DFT results

Compound & Space group & Case & Functional & Remark & Result \\
\hline
bare α-Al2O3(0001) & - & reaction Ti(OiPr)4 → Ti(OiPr)3* + OiPr* (dissociative adsorption), slab area 1.37 nm² per cell & HSE06-D3(BJ)//r²SCAN+rVV10 & not checked against measurements & E$_{ads}$ before reaction (negative = bound) -5.64 eV; relative energy of the product (non-interacting reactants taken as zero) -5.95 eV; ΔE from isolated reactants to the product in its lowest-energy configuration found -6.06 eV \\
Ta on Ru's site in amorphous Ru50Ti50 & - & mean over sites & r²SCAN & not checked against measurements; a learned potential made the glass; only 2 sites gave a value; sites were chosen for an easy hop of the host's atom & vacancy exchange barrier with a neighboring Ru vacancy 0.70 eV \\
NiSi$_2$ & - & {100}-microfaceted close-packed step (A step) on the (111) surface, fluorite (C1) lattice, unreconstructed, monolayer-high step & LDA on rescaled PBEsol geometries & not checked against measurements; not resolved from the numerical error & step-step interaction coefficient A (energy per unit length A/w², terrace width w) -817 meV Å \\
β-Si3N4(0001) with 6.0 OH and 6.0 NH per nm² & - & Ta atom (bonded to 5 Cl, and to O of the surface) of intact adsorbed TaCl5, coverage 0.67 per nm² & r²SCAN ΔSCF on r²SCAN+rVV10 geometries & its lab check passed, but had no case like this; the surface is metastable, as it has a lower form; its calibration, in a metal, may not carry over; a bond of the surface opens; less sure, as electrons probably drifted into a level that the hole pulls down; less sure for a transition metal in a compound & Ta 4f7/2 core ionization energy (relative to the vacuum level of the surface with no adsorbate, calibrated using one experimental peak) 32.29 eV \\
amorphous In-Ga-Zn-O (In:Ga:Zn = 1:4:1) & - & Ga atom (bonded to 4 O; 3.28 Å from the defect) at an O vacancy (charge 0; the missing O was bonded to 1 In and 2 Ga; nearest metals Ga at 1.8 Å, In at 1.8 Å, Ga at 2.6 Å, Ga at 3.3 Å and Ga at 3.3 Å) & LAK on r²SCAN geometries & such values missed their lab check; a learned potential made the glass & ⁷¹Ga quadrupolar coupling constant C_Q 9.7 MHz \\
sphalerite (SZn) & - & vanadium substituting for Zn, energetically preferred configuration in each charge state & HSE06 & not checked against measurements & Ω$_{rel}$ at q = 0 5.0 Å3; formation energy sensitivity to equibiaxial tensile strain in the (001) plane for the defect with charge 0, ∂E$_{form}$/∂ε -19 meV/%; strain derivative of the defect formation energy for uniaxial stress along [110] (tensile strain positive), charge state 0, minimum over defect orientations -18 meV/%; strain sensitivity of the defect formation energy under [110] uniaxial tensile stress, signed maximum over orientations (q = 0) -1 meV/% \\
bare Ir(111) & - & Cl atom (bonded to W, and to Ir of the surface; one of 4 alike) of intact adsorbed WCl6, coverage 0.98 per nm² & r²SCAN ΔSCF on r²SCAN+rVV10 geometries & its lab check passed, but had no case like this; at best metastable, as a reacted form is lower & Cl 2p3/2 core-level binding energy (CLBE, Fermi-level reference, aligned to one measured peak) 198.12 eV \\
orthorhombic RhSi & Pnma & Co substituting for Si ($\mathrm{Co_{Si}}$), chemical-potential range limited by precipitation of the pure elements or by vacancies forming spontaneously, without other compounds as competing phases & optB86b-vdW on r²SCAN geometries & not checked against measurements & solution energy of Co under Rh-rich conditions, relative to bulk Co 1.40 eV; solution energy of Co under Si-rich conditions, relative to bulk Co 2.97 eV \\